crystal  symmetry  system  functional  remark  result
VN  P-6m2  Be migration by the interstitial mechanism  r2SCAN meta-GGA  not checked against measurements  migration barrier (in all three dimensions) 5.07 eV; solution energy at the highest saddle (against bulk Be) 7.04 eV
diffusion of the pair of substitutional Cu and a vacancy on Al sites in bulk L12 Al3Sc  -  -  DFT (PBEsol)  not checked against measurements  migration barrier 1.16 eV
titanium nitride TiN  Fm-3m, cubic  vacancy-mediated migration of La, Ti-site substitutional–vacancy pair, vacancy also on the Ti site  RPBE on r2SCAN geometries  not checked against measurements; activation energies built on it missed their lab check  migration barrier (in all three dimensions) 3.15 eV; top of the highest hop in which the guest moves (above the lowest guest-vacancy pair) 2.23 eV
Ta-vacancy diffusion along the (10-12) twin boundary in WC-type TaN  -  -  RPBE  not checked against measurements; the defect probably lies lower away from the boundary  migration barrier (along [1-210]) 2.33 eV; migration barrier (along [10-1-1]) 2.99 eV; migration barrier in the easiest direction minus the bulk's 0.62 eV; migration barrier in the easiest direction minus the bulk's, plus the segregation energy 0.16 eV
molybdenum silicide MoSi2  I4/mmm, tetragonal  interstitial In (In(i)) diffusion  RPBE on r2SCAN geometries  not checked against measurements; a lower, disordered structure isn't counted  migration barrier (within the (001) plane) 1.89 eV; upper bound on the migration barrier (in all three dimensions) 3.38 eV
sinoite (Si2N2O)  -  interstitial vanadium diffusion, path: the lowest for long-range travel along one line, charge +2  DFT (PBEsol)  not checked against measurements  migration barrier 0.71 eV
tantalum silicide TaSi2  P6_222, hexagonal  vacancy-mediated migration of Rh, Ta-site substitutional–vacancy pair, vacancy also on the Ta site  optB86b-vdW on r2SCAN geometries  not checked against measurements; an upper bound; a lower path may be missing; activation energies built on it missed their lab check  migration barrier (in all three dimensions) 5.28 eV; top of the highest hop in which the guest moves (above the lowest guest-vacancy pair) 3.44 eV
diffusion of the pair of substitutional Si and a vacancy on Al sites along the (112)[1-10] symmetric tilt grain boundary in θ-CuAl2  -  -  RPBE  not checked against measurements; the defect's lowest form includes an antisite, and might come apart; a lower path may exist  migration barrier (along [1-10]) 1.17 eV; migration barrier (along [11-1]) 1.13 eV; migration barrier in the easiest direction minus the bulk's 0.43 eV; migration barrier in the easiest direction minus the bulk's, plus the segregation energy -0.62 eV
diffusion of the pair of substitutional Co and a vacancy on Al sites in bulk CsCl-type IrAl  -  -  RPBE  not checked against measurements; its electronic state is unsure  migration barrier 2.58 eV
Ta  Im-3m  Nb migration by the vacancy mechanism, path: the lowest for long-range travel, on Ta's site, paired with a vacancy of Ta  DFT (PBEsol)  -  migration barrier 0.72 eV
titanium aluminum nitride Ti2AlN  P6_3/mmc, hexagonal  interstitial Ir (Ir(i)) diffusion  optB86b-vdW on r2SCAN geometries  not checked against measurements  migration barrier (within the (001) plane) 0.31 eV; upper bound on the migration barrier (in all three dimensions) 8.95 eV; solution energy at the highest saddle (against bulk Ir) 1.11 eV